First-principles data

Q: What does r2SCAN meta-GGA give for a Si dangling bond (backed by three Si) with added NH2 near the interface of SiO2 on Si0.75Ge0.25(001) strained to Si (at a depth of 0.8 Å in the Si₀.₇₅Ge₀.₂₅ from interface 2) (remark: one site in one model; shallow levels aren't counted; a lower structure may be missing; its depth differs with its charge)?
A: The stable charge state across the Si₀.₇₅Ge₀.₂₅ band gap is 0.00 e.